TaNbN in P2$_1$/m, no. 11, (010)-oriented surface, slab thickness = 7.7 Å by TM -> electronic DOS in a window of about ±0.2 eV centered on the Fermi energy 0.639 states/eV per atom
La2GaAl5 in Amm2, (010) surface, 13.2 Å film by DFT-HSE06 (remark: doubtful) -> electronic DOS in a window of about ±0.2 eV centered on the Fermi energy 0.366 states/eV per atom
TaMnCo$_2$ in Fm-3m, no. 225, (110)-oriented surface, slab thickness = 8.3 Å by DFT-HSE06 -> electronic DOS in a window of about ±0.2 eV centered on the Fermi energy 0.242 states/eV per atom, spin polarisation near the Fermi level 53.72 %, maximum spin magnetic moment on a single atom 4.125 μ_B
RhCo$_3$ in Pm-3m, no. 221, (311)-oriented surface, slab thickness = 6.5 Å by DFT-PBEsol -> electronic DOS in a window of about ±0.2 eV centered on the Fermi energy 1.277 states/eV per atom, spin polarisation near the Fermi level -58.15 %, maximum spin magnetic moment on a single atom 1.954 μ_B
Rh$_2$In$_3$ in P-3m1, no. 164, (0001)-oriented surface, slab thickness = 10.9 Å by TASK -> electronic DOS in a window of about ±0.2 eV centered on the Fermi energy 0.473 states/eV per atom
Nb$_4$CrN$_5$ in I4/m, no. 87, (110)-oriented surface, slab thickness = 9.7 Å by v2-sregTM -> electronic DOS in a window of about ±0.2 eV centered on the Fermi energy 0.443 states/eV per atom, spin polarisation near the Fermi level 5.71 %, maximum spin magnetic moment on a single atom 2.459 μ_B
ReOF$_2$ in C2/m, no. 12 by HISS (remark: doubtful: the k-mesh, or the interpolation on it, may be too coarse) -> electronic DOS in a window of about ±0.2 eV centered on the Fermi energy 0.135 states/eV per atom
CuZn3Ga in Cmcm, (110) surface, 8.1 Å film by TASK -> electronic DOS in a window of about ±0.2 eV centered on the Fermi energy 0.262 states/eV per atom
MgSc$_2$Zn in P4/mmm, no. 123, (110)-oriented surface, slab thickness = 7.0 Å by HISS -> electronic DOS in a window of about ±0.2 eV centered on the Fermi energy 0.699 states/eV per atom
FeSi2 in P4/mmm by optB86b-vdW -> electronic DOS in a window of about ±0.2 eV centered on the Fermi energy 0.404 states/eV per atom, Fermi-surface average of v$_F$ 2.300 10⁵ m/s
BaPd2Al5 in Immm, (100) surface, 10.4 Å film by DFT-HSE06 -> electronic DOS in a window of about ±0.2 eV centered on the Fermi energy 0.459 states/eV per atom
TaGe in P2$_1$3, no. 198, (001)-oriented surface, slab thickness = 12.7 Å by r2SCAN+SOC -> electronic DOS in a window of about ±0.2 eV centered on the Fermi energy 0.384 states/eV per atom